First-principles data

Within GGA-PBEsol, Bi replacing Te (next to 3 Cd and 1 Zn) in monoclinic CdZn4Se2Te3 [Cm, No. 8] (substitution level 1/9) is found to have a ΔE_sub of 1.7 eV.

Ta2Nb2Cr6CoNi [P2/m] was studied in r²SCAN (remark: doubtful: the cells may be in different spin or electronic states, so their differences needn't come from the stated change), where its average DOS within approximately ±0.4 eV of the Fermi level equals 1.208 states/eV per atom and its ΔE_mix vs. P2/m TaNbCr3Co and P2/m TaNbCr3Ni equals 21.97 meV per atom.